Crystal & Symmetry & Case & Theory & Remark & Result \\
\hline
(0001) surface of β-Si3N4 bearing 6.0 NH2 and 6.0 NH per square nanometer & - & band of the antisymmetric N-H stretch of hydrogen-bonded NH2 bonded to Si (one mode per cell) at the reacting site before the step N-MoCl4* + NH3 → N-MoCl3(NH2)* + HCl (earlier: MoCl5 binds at N-H and loses Cl as HCl; one surface proton had also moved), slab model with a cell area of 1.5 nm² & DFT (PBEsol) & such values missed their lab check in r2SCAN+rVV10 & harmonic wavenumber 3401 cm-1 \\
Si(100)-(2×1), with one H on each dimer atom & - & band of the umbrella of CH3 bonded to O (mixed with the antisymmetric deformation of CH3 bonded to O; 3 modes per cell) at the reacting site after the step Si-H* + Si(nPr)(OMe)3 → Si-Si(nPr)(OMe)2* + MeOH, 1.2 nm² cell & r²SCAN+rVV10 & the product may have lower forms & harmonic wavenumber (intensity-weighted mean) 1462 cm-1 \\
(101) surface of α-cristobalite SiO2 with 4.9 Q³ silanols/nm² & - & band of the rock of NH2 bonded to Hf (one mode per cell) at the reacting site after the step O-HfCl3* + NH3 → O-HfCl2(NH2)* + HCl (earlier: HfCl4 binds at O-H and loses Cl as HCl), slab model with a cell area of 1.6 nm² & rev-vdW-DF2 & such values missed their lab check in r2SCAN+rVV10; the product may have lower forms & harmonic wavenumber 590 cm-1 \\
4H-SiC & - & H_i–Ti_Si pair, 4H polytype, charge +1, Cs symmetry, local vibrational mode: the highest of 2, mainly a stretch of C-H & DFT (r2SCAN) & rough, as the stretch pulls hard on its neighbours & harmonic wavenumber 3257 cm-1; harmonic wavenumber (D in place of the defect's H) 2372 cm-1; harmonic wavenumber (¹³C in place of ¹²C at a C 1.08 Å from the defect's H) 3250 cm-1 \\
monoclinic HfO2 & P21/c & Si on Hf's site next to interstitial N, charge +3, C1 symmetry, local vibrational mode: the highest of 4 & DFT (r2SCAN) & its lab check passed, but had no case like this & harmonic wavenumber 1138 cm-1; harmonic wavenumber (¹⁵N in place of ¹⁴N at the defect's N) 1110 cm-1; harmonic wavenumber (³⁰Si in place of ²⁸Si at the defect's Si) 1137 cm-1 \\